{"formula": "LiH2N", "sg": "Fddd", "xc": "r2SCAN+D3(BJ)", "remark": "doubtful: it includes the strain energy of another functional's geometry", "energy relative to the I-4 phase [meV atom⁻¹]": 1.35}